- YbCuAs2 (space group P4/nmm), (100) face, slab thickness = 9.7 Å: r2SCAN mean distance to the nearest neighbour 2.592 Å, distance between the film's outermost nuclei 8.211 Å, shortest distance between two atoms 2.281 Å
- Mn3Sb, thin (111)-oriented layer, approx. thickness 9 Å, Rh instead of the outermost Mn: PBEsol mean distance to the nearest neighbour 2.596 Å, height between the outermost atoms 7.136 Å, distance from a replaced site to the nearest atom of the rest of the film 2.572 Å
- La2Ir (space group P-3m1), (10-10) face, slab thickness = 3.6 Å: r2SCAN mean distance to the nearest neighbour 2.710 Å, distance between the film's outermost nuclei 1.070 Å, shortest distance between two atoms 2.710 Å
- Fe2Co3Ni4 (space group C2/m), (100) surface, 10.0 Å film: r2SCAN mean distance to the nearest neighbour 2.421 Å, distance between the film's outermost nuclei 9.557 Å, shortest distance between two atoms 2.396 Å
- Mg3Sc4Cu (space group P4/mmm), (110) surface, 11.5 Å film: r2SCAN mean distance to the nearest neighbour 2.940 Å, distance between the film's outermost nuclei 9.370 Å, shortest distance between two atoms 2.618 Å
- Sc3Hf2N4 (space group C2/m), (001) face, slab thickness = 20.2 Å: r2SCAN mean distance to the nearest neighbour 2.176 Å, distance between the film's outermost nuclei 18.60 Å, shortest distance between two atoms 2.048 Å
- Ag3GaAl2 (space group Pmmn), (010) face, slab thickness = 8.7 Å: r2SCAN mean distance to the nearest neighbour 2.656 Å, distance between the film's outermost nuclei 7.113 Å, shortest distance between two atoms 2.611 Å
- Ba4Ag2N (space group P21/m), (010) face, slab thickness = 11.5 Å: r2SCAN mean distance to the nearest neighbour 2.732 Å, shortest distance between two atoms 2.391 Å